Simulation summary

* Na₃LaHo₂Te₆ (C2/m): r2SCAN+rVV10 (remark: 4f levels left out) calculated E_g 1.59 eV
* P₂S₅ (diphosphorus pentasulfide) (C2/c): HSE06 calculated E_g 2.51 eV
* Rb3As2Cl9 (P-3m1): HSE06 calculated E_g 3.06 eV
* Li₂Ac₃Tl₄ (C2/m): r²SCAN calculated E_g 0.00 eV
* Ti₂Pt₂GaSb (I4̄2d): HSE06 calculated E_g 1.42 eV
* C₁₅H₂₂N₂ (P2₁): r2SCAN+rVV10 calculated E_g 2.62 eV
* Sr₂MnHfSe₅ (Cmc2₁): HSE06 calculated E_g 1.42 eV
* FeGeSbO₆ (P3̄1c): r2SCAN+U calculated E_g 2.43 eV
* LiHgGaF₆ (P3̄1c): HSE06 calculated E_g 4.75 eV
* LaIr₂Ge (I4₁/amd): r²SCAN calculated E_g 0.00 eV
* SrScInCl₆ (P3̄1c): HSE06 calculated E_g 3.60 eV
* Sr₃Ta₆Si₄O₂₆ (P6̄2m): GW (G0W0@r2SCAN) calculated E_g 5.34 eV